When amorphous Ge25Sb10Se65 is calculated with r2SCAN with HSE06's shift (remark: a learned potential made the glass), the refractive index at a wavelength of 1550 nm is 2.582.
When Se₀.₆As₀.₂Sb₀.₂ glass is calculated with r2SCAN with HSE06's shift (remark: a learned potential made the glass), the refractive index at a wavelength of 1550 nm is 3.059.
When As₃₇Sb₁₃Se₅₀ glass is calculated with r2SCAN with HSE06's shift (remark: a learned potential made the glass), the refractive index at a wavelength of 1550 nm is 3.082.
We ran r2SCAN with HSE06's shift on amorphous Sb36In17Te47 (remark: a learned potential made the glass) and found that its refractive index at a wavelength of 1550 nm is 4.964.